Computed values

[DFT (PBEsol)] ordered TaSe1.25S0.75, two-dimensional structure: ⟨dNN⟩ = 2.504 Å, thickness between the outermost atoms = 3.475 Å, cell length a = 6.763 Å, unit-cell edge length b = 11.69 Å, average distance between S and its 3 nearest neighbours = 2.445 Å, average distance between Se and its 3 nearest neighbours = 2.597 Å
[DFT (PBEsol)] La2LuYO6 [Pm], neutral La interstitial, 30-atom cell: largest displacement of a host atom = 0.735 Å
[DFT (PBE)] PbBi [P4/mmm], (110) surface, 12.5 Å film: workfunction = 3.84 eV
[DFT (PBE)] MgTe, slab model of the (10-10) surface, approximately 12 Å thick, with S on the outermost Te sites: E_vac − E_CBM = 3.38 eV
[DFT-LDA] ScIn2Al3Mg3O12 [#8]: conduction-band effective mass = 0.35 m_e
[DFT-LDA] TiAl [#129]: density of states within about 0.2 eV of the Fermi energy = 0.968 states/eV per atom, mean Fermi velocity ⟨vF⟩ = 2.477 10⁵ m/s
[EAM (force field)] Co2PtAl [#139], (1 0 0) surface plane, 7.3 Å slab: surface energy per unit area = 1.94 J/m^2
[DFT (PBE)] Li2AgCu2Cl5 [#12]: conduction-band effective mass = 0.38 m_e
[PET-OMat-S (machine-learned potential)] ordered W0.75Mo0.25Si2 [#65], Ga_Si (next to 1 Mo, 5 Si and 4 W), on 1 of 24 sublattice sites: ΔE_sub = 0.64 eV
[DFT (PBEsol)] CuO [P42/mmc], (101) surface, 5.0 Å film: surface energy per unit area = 0.63 J/m^2
[WC] cubic Laves phase TiCo2, Mo_Ti, on 1 of 8 sublattice sites (remark: doubtful): net spin magnetization integrated over the cell = 0.021 μB
[DFT-LDA] rhombohedral MoS2, two-dimensional structure, 3-layer-thick film: energy of cleavage = 0.38 J/m^2